Simulation summary

rVV10 run on CsTaOBrF3 in P1 finished: bulk modulus = 18 GPa
SevenNet-l3i5 (machine-learned potential) run on Al2 In2 P3 Sb1 in Cm finished: bulk modulus = 58 GPa
PET-OMat-S (machine-learned potential) run on LaGe2TaO8 in I-4m2 finished: bulk modulus = 169 GPa
rVV10 run on Br6 Cd1 Th1 in C2/m finished: bulk modulus = 20 GPa
PET-OMat-S+D3(BJ) (machine-learned potential) run on As1 Fe1 Nb1 in F-43m finished: bulk modulus = 205 GPa
PBEsol run on Hg2 Li1 Se4 Tl1 in I-42m finished: bulk modulus = 38 GPa
PBEsol run on Ge1 H6 K2 Si1 in Pm finished: bulk modulus = 14 GPa
MACE-MPA-0 (machine-learned potential) run on Cd2PCl2 in C2/m (remark: doubtful: it relaxed to a cell whose proportions differ from the given one's by over 8%) finished: bulk modulus = 31 GPa
rVV10 run on Br1 Hf1 I1 Se2 in C2 finished: bulk modulus = 22 GPa
PET-MAD-S 1.6+D3(BJ) (machine-learned potential) run on Ag1 B2 Cu1 S4 in I-4 finished: bulk modulus = 113 GPa
PBEsol run on Ba1 Ga4 Sr1 in F-43m finished: bulk modulus = 46 GPa
BEEF-vdW run on As1 Au1 Ca1 in P63mc finished: bulk modulus = 53 GPa